Computed values

In2CrCl2F2 (P-1) by r²SCAN+U+rVV10 => formation energy from the elements -1.67 eV atom⁻¹